{"compound": "periodic (111) heterostructure of alternating SrTiO3 and CaTiO3 perovskite layers", "system": "alternating 3 and 1 cation planes, zero stress", "method": "DFT-PBEsol", "remark": "not checked against measurements", "energy relative to 0.75 perovskite SrTiO3 + 0.25 perovskite CaTiO3 [meV per formula unit]": 45.5}
{"compound": "perovskite SrTiO3 with 2 Ca for Sr in 8 formula units", "system": "one quasi-random cell, stress-free", "method": "HSE06 on r²SCAN+rVV10 geometries", "remark": "not checked against measurements; the perovskite cell's tilts and polarity may come from its cation order", "energy relative to 0.75 perovskite SrTiO3 + 0.25 perovskite CaTiO3 [meV per formula unit]": 49.8}